Simulation summary

Compound & Space group & Method & Volume [Å³ per atom] \\
\hline
Ga3Ge2PdSc3 & P-62m & r²SCAN & 17.4 \\
Cu4GaMn & Cmmm & r²SCAN & 12.4 \\
PaICl6 & P-1 & r²SCAN+rVV10 & 31.9 \\
Sr2ErPaS6 & P21/c & r²SCAN+rVV10 & 25.6 \\